compound, symmetry, system, functional, remark, mean electron effective mass [m_e]
Al₂MgSe₂S₂, "P4̄, tetragonal", "m/n superlattice, m = 2, n = 2", GGA-PBEsol, -, 0.39
Cu₂AlGaO₄ (copper aluminum gallium oxide), "P2/c, monoclinic", "m/n superlattice, m = 2, n = 2", HSE, -, 0.55
CsTlPdSe2, Imm2, -, GGA-PBEsol, -, 0.55
CsRbCu2SSe, Cm, 2 + 2 superlattice, r²SCAN, -, 0.39
Sn₂Pb₂TeSSe₂, "Cm, monoclinic", "m/n superlattice, m = 1, n = 1", optB88-vdW, -, 0.21
NaBC, "P6₃/mmc, hexagonal", -, mBJ, doubtful, 0.53
MgGeSbAs, "I2₁2₁2₁, orthorhombic", "m/n superlattice, m = 3, n = 3", GGA-PBEsol, -, 0.05
In₂H₂SeS, "P1, triclinic", "m/n superlattice, m = 1, n = 1", r²SCAN+D3(BJ), -, 0.29
V2CoIrNi2Si6, Pm, 1 + 1 superlattice, r²SCAN+rVV10, doubtful: the gap is so narrow that the bands may be inverted, 4.39
CsBaSb, P4/nmm, -, mBEEF, -, 0.32
CdHgC2N4, R-3m, 2 + 2 superlattice, r²SCAN+D3(BJ), -, 0.86
LaBr₂I, "P2₁/m, monoclinic", -, GGA-PBEsol, doubtful, 2.98
MgSiAsP, "P4̄, tetragonal", "m/n superlattice, m = 2, n = 2", PBEsol+D3(BJ), -, 0.35
CaMgNbN3, C2, -, GGA-PBEsol, -, 0.56
Mg2SiGeO6, C2/m, 1 + 1 superlattice, DFT-LDA, -, 0.36
ordered Si₀.₅Ge₀.₅S₂, "I4̄, tetragonal", "m/n superlattice, m = 1, n = 1", optB88-vdW, doubtful: it relaxed to a cell whose proportions differ from the given one's by over 8%, 0.58